We ran r²SCAN on K2MgPd2 (P4/nmm) and found that its width of the transparency window above the lowest plasmon is 0.00 eV, its hyperbolic bandwidth is 0.00 eV, its chroma C* is 9, its perceptual lightness L* is 73, its a* is 7 and its b* (yellowness/blueness) is 5.
When CuHfTaS5 (P21/m) is calculated with HSE06, the calculated E_g is 0.81 eV.
When Al2SiSnSr2 (Pmm2) is calculated with r²SCAN, the net spin moment is 0.00 μB/atom.
When CdZrF6 (R-3) is calculated with derived from perturbation theory for the dielectric response (r²SCAN), the largest principal refractive index is 1.54 and the max. principal BEC of Zr is 4.86 e.
When Sr4NiPdCu2 (Pmm2) is calculated with r²SCAN, the net spin moment is 0.00 μB/atom.
We ran G0W0 with spin-orbit coupling on H2Li3P (P4mm) and found that its calculated E_g is 2.96 eV.
We ran r²SCAN on La3Ru (I-42m) and found that its ρ_calc is 7.21 g cm⁻³, its cohesive energy E_c is 4.68 eV per atom and its DOS at the Fermi level is 1.015 per eV per atom.
We ran r²SCAN, from the optical spectrum on CdInLi (P-6m2) and found that its plasma frequency of the Drude term is 6.20 eV.